DFT results

## Fe-Ni-Ir compound Fe5Ni2Ir (space group I4/mmm)
DFT-r2SCAN results
site moments (Ni): 0.89 μB
site moments (Ir): 0.81 μB

## mercury plutonium fluoride (Hg2PuF4) (space group C2/m)
r2SCAN+U results
site moments (Pu): 3.92 μB

## potassium yttrium plutonium chloride (KYPuCl6) (space group P-31c)
r2SCAN+rVV10 results
site moments (Y): 0.06 μB
site moments (Pu): 5.37 μB

## Mn-Pd-Pt compound Mn3Pd3Pt2 (space group Cmmm)
DFT-r2SCAN results
site moments (Pt): 0.04 μB

## Mg-Rh-Cu compound MgRh14Cu (space group P4/mmm)
DFT-r2SCAN results
site moments (Cu): 0.06 μB

## AcFePH (space group P4/nmm)
DFT-r2SCAN results
site moments (Fe): 2.89 μB
site moments (P): 0.05 μB

## Fe-Ni-Pd compound FeNiPd6 (space group P4/mmm)
DFT-r2SCAN results
site moments (Fe): 3.54 μB
site moments (Ni): 1.14 μB

## silver manganese selenide (Ag2MnSe3) (space group C2/c)
DFT-r2SCAN results
site moments (Ag): -0.04 μB
site moments (Mn): 3.73 μB